rev-vdW-DF2 run on MoOCl4* + H* -> MoOCl3* + HCl* on Mo (110) (remark: this method puts whole depositions too far uphill) finished: reaction energy relative to isolated adsorbed species, without coadsorbate interactions = 1.43 eV
RPBE//rev-vdW-DF2 run on reaction CH3C* → CH3* + C* on N-terminated ε-TaN(10-11) (remark: not checked against measurements) finished: reaction energy relative to isolated adsorbed species, without coadsorbate interactions = 0.63 eV
RPBE//rev-vdW-DF2 run on dissociation of adsorbed cyclo[C(CH(CH3)2)CH2CH2CH(CH3)CHCH] into cyclo[C(CH(CH3)2)CH2CH2C(CH3)CHCH]* and H* on Ru(0001) (remark: not checked against measurements) finished: reaction energy relative to isolated adsorbed species, without coadsorbate interactions = 0.00 eV
r2SCAN+rVV10 run on HfO2(-111) (monoclinic, fluorinated surface, 18.3 F/nm²), ligand transfer F* + SOCl2 → Cl* + SOFCl, which hands Cl to a top Hf atom (originally bonded to 5 F and 3 O), periodic surface cell, 1.31 nm² in area (remark: not checked against measurements; other bonds change too; the starting site has a lower form; the surface is metastable, as it has a lower form) finished: net reaction energy including product desorption, relative to the separated reactants = 0.40 eV, reaction energy with products still adsorbed, relative to the separated reactants = 0.18 eV, ΔE_des of the gaseous product = 0.21 eV